DFT results

Within r2SCAN with HSE06's shift, non-crystalline As0.42Te0.37Ge0.21 (remark: a learned potential made the glass; this method failed a lab check: Tauc gap, between like materials) is found to have a computed Tauc gap of 0.730 eV. Within r2SCAN with HSE06's shift, non-crystalline ZnInSnOx (Zn:In:Sn = 54:39:7) (remark: a learned potential made the glass) is found to have a refractive index at 633 nm of 2.137. Within r2SCAN+rVV10, amorphous Nb32Pb30Si7Te31 oxide (remark: a learned potential made the glass) is found to have a density of 5.737 g/cm³, a Young's modulus of 41.0 GPa, a mean coordination of the cations of 5.04, a mean bond length of 2.134 Å and a formation energy of -2.00 eV/atom. Within r2SCAN, non-crystalline Al0.72Nb0.28O1.78 (remark: a learned potential made the glass) is found to have a static dielectric constant of 12.2.